First-principles data

Ge(110) whose top-layer Ge atoms each carry one F, etch step (*Ge)(*GeF)2GeF + F(g) → (*GeF)2GeF2 + *Ge• (F• breaking the Ge-Ge back bond), periodic surface cell, 1.36 nm² in area by r2SCAN+rVV10 => product-state length of the new Ge-F bond 1.71 Å